Simulation summary

formula & functional & remark & rate per path of hopping in the easiest direction (25 °C) [s⁻¹] & rate per path of hopping in the easiest direction (100 °C) [s⁻¹] & rate per path of hopping in the easiest direction (250 °C) [s⁻¹] & rate per path of hopping in the easiest direction (400 °C) [s⁻¹] \\
\hline
isolated Pt adatom on Mo(100) & transition-state theory on PBEsol & the same calculation in r2SCAN+rVV10 missed its lab check on barriers; a lower route may have been missed & 5e-06 & 0.018 & 190 & 34000 \\